Task: estimate the PBEsol ΔSCF on r²SCAN+rVV10 geometries result for a C atom (bonded to 3 H and N; one of 8 alike) of intact adsorbed Zr(NMe2)4 on hydroxylated (1̄11) face of monoclinic-phase HfO₂ bearing 2.3 terminal and 2.3 bridging OH groups per square nanometer (coverage 0.76 per nm²) (remark: its lab check passed, but had no case like this; at best metastable, as a reacted form is lower).
Answer: C 1s binding energy (referenced to the vacuum level of the adsorbate-free surface, calibrated to one measured line) 290.04 eV

Task: estimate the ωB97M-V//PBE0-D3(BJ) result for the gas-phase reaction Sn(NMe2)4 → Sn(NMe2)3 + NMe2 (remark: not checked against measurements).
Answer: bond dissociation energy at 298 K (as an enthalpy) 238.3 kJ/mol, reaction Gibbs free energy at 298 K and 1 bar 178 kJ/mol, reaction Gibbs free energy at 500 K and 1 bar 135 kJ/mol and reaction Gibbs free energy at 700 K and 1 bar 92 kJ/mol

Q: What does r²SCAN-D4/SMD//B3LYP-D4 give for H₃PO₄-mediated Si–N bond breaking with H₃O⁺ participation in the Si(NH₂)₂(OH)-NHSiH₃ cluster model of SiN_x in aqueous media (3 further explicit waters, etchant at 1 mol/L, its parts already together, associative path) (remark: this method missed its lab check; the change with temperature is unreliable; probably overstates the barrier, as another protonated group would leave first; ωB97M-V's Si-N barriers are far below those from measured etch rates)?
A: The base-10 logarithm of the per-bond Eyring rate in s⁻¹ at 80 °C and a pre-associated etchant concentration of 1 mol L⁻¹ is 5.7 and the base-10 logarithm of the per-bond Eyring rate in s⁻¹ at 160 °C and a pre-associated etchant concentration of 1 mol L⁻¹ is 7.3.

Q: What does RPBE//rev-vdW-DF2 give for the reaction Ru(Me-amd)2(CO)2(g) + 4 O2(g) → Ru(s) + 4 CO2(g) + 4 HCN(g) + 2 CO(g) + 7 H2(g) (Me-amd: N,N'-dimethylacetamidinate) (remark: this method missed its lab check, putting depositions too far uphill)?
A: The electronic energy of reaction is -7.82 eV, the Gibbs free energy of reaction at 200 °C and 1 bar partial pressure of each gas is -17.13 eV, the Gibbs free energy of reaction at 300 °C and 1 bar partial pressure of each gas is -18.71 eV and the Gibbs free energy of reaction at 400 °C and 1 bar partial pressure of each gas is -20.30 eV.

Task: estimate the ωB97M-V//ωB97X-D3(BJ) result for the TiF₂⁺ + O dissociation pathway of isolated TiOF₂⁺ (remark: not checked against measurements; unsure, as CCSD(T) disagrees).
Answer: ΔE of dissociation at 0 K 2.87 eV

Task: estimate the ωB97X-D3(BJ) result for the gas-phase reaction HfCpCl3 + Si(OH)2(OSiH3)2 → Hf(OSi(OH)(OSiH3)2)Cl3 + CpH (second reactant: a molecular model of a geminal silanol; surface modeled: silica) (remark: another of the model's groups binds in the highest saddle, which may lie too low).
Answer: activation entropy ΔS‡ at 298 K and 1 bar for the singlet pathway from isolated reactants -236.6 J/(mol K) and ZPE correction to the singlet barrier height measured from the isolated reactants -8.8 kJ/mol

Q: What does r²SCAN give for the Mg_Cu–Cl_Cu defect pair in copper (Cu) (space group Fm3̄m, #225) (108-site supercell) (remark: not checked against measurements; only an order of magnitude, with no vibrational entropy)?
A: The log₁₀ Keq for the pairing reaction X + Y ⇌ XY at 100 °C (dilute limit, concentrations normalized per host atom) is 4.2 and the log₁₀ Keq for the pairing reaction X + Y ⇌ XY at 400 °C (dilute limit, concentrations normalized per host atom) is 2.8.

Task: estimate the LDA result for polar orthorhombic (Pca21) ZrO2 with Al on 6.25% of the cation sites and compensating vacancies on 1.56% of the O sites ((001) film at -3% biaxial strain, one quasi-random Zr30Al2O63 cell, single domain, axis 1 the long one and 3 along the polarization as counted from fluorite) (remark: not checked against measurements).
Answer: C11 444 GPa, C22 412 GPa, C33 449 GPa, C23 169 GPa, C13 152 GPa and C12 218 GPa

Q: What does transition-state theory on rev-vdW-DF2//r²SCAN+rVV10 give for the reaction Ru(EtCp)2 → Ru(EtCp)* + EtCp* (Ru(EtCp)2 = bis(ethylcyclopentadienyl)ruthenium) at a full inhibitor layer of butanethiol (bound by BuSH → C4H9S* + ½ H2; 6.1 per nm²), less one molecule per cell, on clean (0001) surface of cobalt (1.47 nm² cell, gas at 10 Pa) (remark: not checked against measurements; a structure isn't fully relaxed; a surface atom is drawn up, over an unknown barrier; an inhibitor lifts off the surface, over an unknown barrier; from a constrained structure, not a true saddle; includes a rearrangement of the surface; the inhibitors move aside, over an unknown barrier; with estimated vibrations)?
A: The log10 of the forward rate constant from the adsorbed state (s⁻¹) at 250 °C is -37.0.

Task: estimate the r²SCAN+rVV10//rev-vdW-DF2 result for C6* (chain) → CCCC* + C2* on Ni/Si-terminated NiSi(111) (chain-C6: a chain of bare carbon atoms) (remark: not checked against measurements; the surface itself rearranges).
Answer: reaction energy for separately adsorbed reactants and products -0.35 eV

Task: estimate the transition-state theory on ωB97M-V//PBE0-D3(BJ) result for the gas-phase reaction InH2(NiPr2) → InH2(NHiPr) + propene (remark: not checked against measurements).
Answer: log10 of the high-pressure-limit rate constant in s⁻¹ at 200 °C -15.8, log10 of the high-pressure-limit rate constant in s⁻¹ at 300 °C -10.6 and log10 of the high-pressure-limit rate constant in s⁻¹ at 400 °C -7.0

Task: estimate the r²SCAN+rVV10 result for the reaction O-H* + MoCl5 → O-MoCl4* + HCl at a full inhibitor layer of acetic acid (bound by AcOH + OH* → C2H3O2* + H2O; 3.4 per nm²), less one molecule per cell, on amorphous SiO2 with 4.1 OH per nm² (1.45 nm² cell) (remark: not checked against measurements; one patch of a glass that a learned potential made; the slab has a lower form).
Answer: transition-state energy relative to the separated reactants 0.19 eV, surface reaction barrier starting from the adsorbed state 1.33 eV, ETS(inhibited) − ETS(uninhibited), each at its best site 0.60 eV, energy change of reaction from isolated reactants to adsorbed products -0.43 eV and overall energy change of reaction from isolated reactants to isolated products -0.22 eV

Q: What does ωB97X-D3(BJ) give for the homogeneous gas-phase protolytic reaction between RhCl(CO)₂ and HCOOH producing Rh(HCOO)(CO)₂ and HCl?
A: The molar reaction entropy ΔrS at T = 298 K and p = 1 bar is -42.4 J/(mol K) and the zero-point energy correction to the reaction enthalpy is -9.5 kJ/mol.

Q: What does PBEsol ΔSCF on r²SCAN+rVV10 geometries give for an O atom (in CO; bonded to C; one of 2 alike) of reacted Mo(CO)6 (split into C4MoO4 (on Rh) and 2 × CO (on Rh)) on pristine rhodium (111) substrate (coverage 1.01 per nm²) (remark: its lab check passed, but had no case like this; other products may be lower)?
A: The binding energy of the O 1s photoemission line (zero at the Fermi level, calibrated using one measured line) is 530.39 eV.

Task: estimate the r²SCAN result for a free-standing [111] NW (diameter 1.27 nm) of aluminium (Al) (space group Fm3̄m, #225) (55 atoms per repeat, 300 K, current along the wire) (remark: not checked against measurements).
Answer: conductance in the ballistic limit 10.3 G₀, ballistic conductance per unit cross-sectional area 0.634 ×10¹⁵ S/m², conductance per unit cross section relative to bulk in the ballistic limit 0.451 and conductivity relative to bulk at the same constant relaxation time 0.291

Task: estimate the PBEsol on HSE06 geometries result for the (Li_{Zn} + N_{O}) complex in indium gallium zinc oxide (InGaZnO₄) (space group P2/m, #10) (Ga and Zn ordered in rows, charge +1, spin 1/2, on the O site with 2 Ga and 2 Zn at a mean 2.03 Å, about C1 symmetry, nucleus: Ga with 4 O at 1.87 to 2.06 Å and 1 N at 2.10 Å, 2.1 Å from the atom with the most spin) (remark: this charge is never the stable one).
Answer: ⁶⁹Ga quadrupolar coupling constant CQ 18.0 MHz and Voronoi atomic spin population ρ 0.013 electrons